First-principles data

r2SCAN+rVV10 predicts that B2O6W (C2/m) has a cohesive energy Ec including the spin-orbit interaction of 6.53 eV per atom.

r²SCAN gives Hf2MgNa2S6 (C2/m) a cohesive energy Ec including the spin-orbit interaction of 4.79 eV per atom.

r²SCAN gives O11P2W2 (Pnnm) a cohesive energy Ec including the spin-orbit interaction of 5.84 eV per atom.

r²SCAN predicts that O6RuTaZn (P42nm) has a cohesive energy Ec including the spin-orbit interaction of 5.53 eV per atom.

r²SCAN gives Na3Ir2O6 (R-3) a cohesive energy Ec including the spin-orbit interaction of 4.27 eV per atom.

r²SCAN predicts that KO13Ta5 (Pbcm) has a cohesive energy Ec including the spin-orbit interaction of 7.03 eV per atom.

r2SCAN+rVV10 predicts that Cl4F2Rb2Ta (C2/m) has a cohesive energy Ec including the spin-orbit interaction of 4.29 eV per atom.

r²SCAN gives F8HfNa3 (Cmcm) a cohesive energy Ec including the spin-orbit interaction of 4.56 eV per atom.